Simulation summary

Q: What does r²SCAN+rVV10 give for the band of the torsion of OH bonded to Si (mixed with the motion of the slab's own bonds; skeletal bend at Si bonded to four O; one mode per cell) at the reacting site after the step O-H* + SiMe3(NEt2) → O-SiMe2(NEt2)* + CH4 on OH-terminated amorphous SiO2 (4.1 OH nm⁻²) (slab model with a cell area of 1.5 nm²) (remark: such values missed their lab check in r2SCAN+rVV10; one small patch, and a learned potential made the glass; the product may have lower forms; less sure, as it couples to atoms that were held)?
A: The harmonic wavenumber is 787 cm-1.